WC [P-6m2], randomly placed C vacancies, 2.9 per 100 lattice sites, or 6% of the C sites, atoms at rest, averaged over directions by PBEsol + Kubo-Greenwood (remark: not checked against measurements; over 15% unsure, as the sampled cells differ; the extrapolation to zero broadening is over 20% unsure) → residual resistivity ρ0 60.4 micro-ohm cm, residual resistivity per unit defect concentration 21 μΩ cm per % of sites
amorphous HfO2 with 6.7 OH per nm², bis(ethylcyclopentadienyl)ruthenium adsorbed on a full inhibitor layer of acetylacetone (enol) (bound by Hacac + OH* → C5H7O2* + H2O; 3.3 per nm²), 1.19 nm² cell by ωB97M-V//r2SCAN+rVV10 (remark: not checked against measurements; crowded by its periodic images; one patch of a glass that a learned potential made) → energy of molecular adsorption, with negative values meaning bound -0.95 eV
amorphous Si3N4 with 4.3 NH2 and 4.3 NH per nm², reaction [C11H19O2]* + Ru(tmm)(CO)3 → [C11H19O2]Ru(tmm)(CO)2* + CO (Ru(tmm)(CO)3 = tricarbonyl(trimethylenemethane)ruthenium) at a full inhibitor layer of 2,2,6,6-tetramethyl-3,5-heptanedione (enol) (bound by Hthd + NH2* → C11H19O2* + NH3; 1.7 per nm²), less one molecule per cell,, 1.16 nm² cell by ωB97M-V//r2SCAN+rVV10 (remark: not checked against measurements; its edge-sharing tetrahedra may be unusually reactive; one patch of a glass that a learned potential made; the reference layer relaxed to a lower form; the slab has a lower form) → final-state energy with products adsorbed, relative to reactants at infinite separation 0.90 eV, reaction energy including product desorption, relative to the separated reactants 0.91 eV
Si-C bond breaking by aqueous N(CH3)4⁺ OH⁻ etchant in the Si(OH)3-CH3 cluster model of low-k carbon-doped oxide, extra explicit H2O: 3, etchant: 1 mol/L, preassociated, mechanism: associative by ωB97M-V/C-PCM//B3LYP-D4 (remark: this method missed its lab check; B3LYP-D4 and ωB97M-V disagree, so the saddle may be misplaced) → activation free energy at 25 °C (largest rise from the reactants or any earlier minimum) 121.9 kJ/mol, common logarithm of the transition-state theory (TST) rate per bond per second with 1 molar pre-associated etchant at 25 °C -8.6
amorphous In-Zn oxide (In:Zn = 5:1), O atom (bonded to 3 In and 1 Zn; 2.88 Å from the defect) at interstitial H (charge +1; as a hydroxyl; nearest metals In at 2.4 Å, Zn at 2.5 Å, In at 2.6 Å, Zn at 2.9 Å and In at 3.2 Å) by r2SCAN (remark: such values missed their lab check; a learned potential made the glass) → ¹⁷O NMR quadrupolar coupling parameter C_Q 1.48 MHz, electric field gradient asymmetry parameter 0.40
(2×2)-O/Ru(0001) (0.25 ML, hcp hollow), Si atom (in C2H6ClSi; bonded to 2 C and Cl, and to O of the surface) of reacted SiMe2Cl2 (split into C2H6ClSi (on O and Ru) and Cl (on Ru)), adsorbed at an areal density of 0.99/nm² by RPBE ΔSCF on r2SCAN+rVV10 geometries (remark: not checked against measurements; other products may be lower) → core-level Si 2p3/2 binding-energy shift (relative to Si bonded to 2 C and 2 Cl in gaseous SiMe2Cl2, after adding the adsorbate-free surface's work function) -1.59 eV
amorphous In2O3, O atom (bonded to 4 In; 3.85 Å from the defect) at interstitial H (charge +1; as a hydroxyl; nearest metals In at 2.9 Å, In at 2.9 Å, In at 2.9 Å, In at 3.1 Å and In at 3.1 Å) by r2SCAN (remark: not checked against measurements; a learned potential made the glass; without the cell's charged background, about 0.2 eV higher per unit of positive charge; with the core hole its sign may differ) → initial-state O 1s core-level binding energy shift relative to the O average in the defect-free film 0.47 eV, initial-state chemical shift of the O 1s XPS binding energy from the same atom's defect-free value 0.12 eV
Al(111) with a terrace Cl density of 5.4 per nm², etch step *AlCl2 + *Cl → AlCl3(g) (the Al is an adatom, and takes Cl from the terrace), 1.10 nm² slab cell by RPBE//r2SCAN+rVV10 (remark: not checked against measurements) → energy barrier 0.14 eV, highest overall barrier between any state and a later state, with the desorption step counted 0.14 eV